Simulation summary

[HSE06 hybrid DFT] ZrCuSn (P6_3mc), +1.5% (0001) biaxial strain, out-of-plane dimension fixed (remark: without LO-TO splitting): highest zone-center phonon frequency = 199 cm⁻¹
[HSE06+D3(BJ)] InAl3Se4 (P6_3mc) (remark: without LO-TO splitting): highest zone-center phonon frequency = 472 cm⁻¹
[AM05] Rh2ZnSi (P4/mmm): formation energy = -0.74 eV per atom
[r2SCAN meta-GGA] Mg2TiO4 (C2/m), same cell size and shape as Mg2HfO4: mean distance to the nearest neighbour = 1.992 Å, mean distance from the Ti site to its 6 nearest neighbours = 2.049 Å
[DFT-LDA] PbB2S4 (I422) (remark: doubtful): hole mass (harmonic mean over directions) = 1.108 m_e
[HSE06 hybrid DFT] Ta2WMo (P4/mmm) (remark: doubtful: it includes the strain energy of another functional's geometry): formation energy = -0.15 eV per atom
[PBEsol+DMFT] MnPtNi2N (P4/mmm): largest lasting moment of a d shell in the paramagnet = 3.367 μB, largest instantaneous moment of a d shell = 3.568 μB
[WC] TaVSn2 (Imm2) (remark: doubtful: it includes the strain energy of another functional's geometry): energy of mixing from VSn and TaSn in the P6/mmm structure = 19.12 meV/atom
[DFT-LDA] HfSnSe4 (P2/m), same cell size and shape as HfTiSe4: density of states within about 0.2 eV of the Fermi level = 0.221 states/eV per atom
[r2SCAN+rVV10] Mo2SSe2Te (P3m1), same cell size and shape as Hf2SSe2Te: density of states within about 0.2 eV of the Fermi level = 0.667 states/eV per atom, spin polarisation near the Fermi level = 97.90 %, largest spin moment on one atom = 1.947 μB
[HISS] HgAs2 (Pna2_1): hole mass (harmonic mean over directions) = 0.301 m_e
[r2SCAN meta-GGA] La3Lu3Bi2O6 (Cm): mean distance from La to its 4 nearest neighbours = 2.431 Å, mean distance from Lu to its 4 nearest neighbours = 2.260 Å
[DFT-LDA] TlAl3P4 (P3m1): calculated band gap = 0.77 eV
[DFT (PBEsol)] NaLiRaSnSe4 (I-4), +3.6% strain along the [001] axis, no transverse cell relaxation: lowest optical phonon at the zone centre (negative if imaginary) = 53.19 cm⁻¹, mean electronic relative permittivity = 5.701, long-wavelength refractive index (mean over directions) = 2.388, birefringence (extraordinary less ordinary index) = -0.010
[TM] Co2InGe2 (P-3m1): density of states within about 0.2 eV of the Fermi level = 0.352 states/eV per atom
[PET-MAD-S 1.6 (machine-learned potential)] Ca5MgLa4 (P2/m): highest zone-centre vibration of the computed cell = 193.0 cm⁻¹
[HSE06 hybrid DFT] La2CoNiO6 (R-3): formation energy = -2.44 eV per atom
[DFT (PBEsol)] MgLaCoAl2 (P4/mmm): elastic constant C33 = 188.8 GPa, elastic constant C44 = 38.30 GPa, Poisson's ratio (Hill average) = 0.212, longitudinal speed of sound in a polycrystal = 5.756 km/s, transverse speed of sound in a polycrystal = 3.482 km/s, elastic Debye temperature = 424.9 K
[BEEF-vdW] Zn5SSe4 (I4/mmm): density of states within about 0.2 eV of the Fermi level = 0.341 states/eV per atom
[MACE-MPA-0 (machine-learned potential)] Zn5S3Se2 (C2): formation energy = -0.77 eV per atom
[HSE06 hybrid DFT] NbZnIn2 (P4/mmm): lowest optical phonon at the zone centre (negative if imaginary) = 110.2 cm⁻¹
[optB88-vdW] TaNbAsN (Pc): volume = 16.7 Å³ per atom
[DFT (PBEsol)] AgMg2InO4 (I-42m): volume = 13.8 Å³ per atom
[HSE06 hybrid DFT] PtAg3 (Pm-3m), at 2 GPa (remark: doubtful): density of states within about 0.2 eV of the Fermi level = 0.222 states/eV per atom
[r2SCAN meta-GGA] Cs5CuO2Te (P4/mmm) (remark: doubtful): static dielectric constant = 10.2
[MACE-MPA-0 (machine-learned potential)] Hf2Mo (Cmcm), +2% strain along the [010] axis, no transverse cell relaxation: energy relative to the unstrained cell = 5.035 meV/atom, uniaxial stress, positive in tension = 4.016 GPa
[DSH] BiTeF (R-3m): calculated band gap = 0.79 eV
[GW (G0W0@r2SCAN)] CdHg3Zn4Se8 (P3m1): calculated smallest direct gap = 0.523 eV
[HSE06 hybrid DFT] MgAg2 (C2/c) (remark: doubtful: it includes the strain energy of another functional's geometry): formation energy = -0.16 eV per atom
[PBEsol0] Sr4SnS5 (R-3m): calculated band gap = 3.02 eV
[SevenNet-l3i5 (machine-learned potential)] RbAg2H2F (I4/mmm): formation energy = -0.39 eV per atom
[HSE06 hybrid DFT] CsPbBr3 (Cmcm): calculated band gap = 3.59 eV